Computed values

LiCu2GaS4 (Fmm2) by DFT (r2SCAN) => electronic density of states near the Fermi level (within about 0.4 eV) 0.667 states/eV per atom